DFT results

Task: estimate the r2SCAN+D3(BJ) result for a sheet of Hf2ZrSnS8 (C2/m) (1 layer).
Answer: cleaving energy 0.31 J m-2